Simulation summary

| Formula | Space group | Method | Remark | Weiss temperature [K] |
|---|---|---|---|---|
| Zr4CoP | No. 124 | r2SCAN | - | 14 |
| EuPt4B | No. 191 | r²SCAN+U | - | 36 |
| Ti4InBi | No. 65 | r2SCAN | The state that began with all its spins parallel has moments of quite other sizes, and lies 11 meV per spin above this order in r2SCAN, which is far more than in the model. So its spins don't follow the model, and none of these values can be relied on | 424 |
| NbMoCo6 | No. 187 | r2SCAN | - | 94 |
| V2RuIr | No. 11 | r2SCAN | - | 53 |
| Ba8Mn8O21 | No. 6 | r2SCAN | - | -404 |
| Mo4Mn3 | No. 191 | r2SCAN | - | -1190 |
| NiZr6Cl15 | No. 229 | r2SCAN | - | 48 |
| V2MoIn | P4/mmm | r2SCAN | - | 118 |
| EuZnH4 | No. 62 | r²SCAN+U | - | 7.4 |
| ZrFeZn4 | No. 216 | r2SCAN | - | -468 |
| Hf2Ti3In3 | No. 71 | r2SCAN | - | 7.9 |